Computed values

- Pb$_2$Cd$_2$BeSe$_5$ (Cm): MACE-MPA-0 (machine-learned potential) (remark: without LO-TO splitting) highest phonon wavenumber at q = 0 (without LO–TO splitting) 453 cm^-1
- VMnCoNi (Pmmm): r2SCAN (remark: doubtful: it relaxed to a cell whose proportions differ from the given one's by over 8%; without LO-TO splitting) highest phonon wavenumber at q = 0 (without LO–TO splitting) 304 cm^-1
- CaCu6As2 (P4/mmm): SevenNet-0 (machine-learned potential) (remark: without LO-TO splitting) highest phonon wavenumber at q = 0 (without LO–TO splitting) 226 cm^-1
- Cs$_2$La$_2$OSe$_3$ (P3m1): SevenNet-l3i5 (machine-learned potential) (remark: without LO-TO splitting) highest phonon wavenumber at q = 0 (without LO–TO splitting) 290 cm^-1